Calculated properties

Calculations on Ta5W4 (107) (I4/mmm) with r2SCAN yield a specific surface energy of 3.16 J/m^2.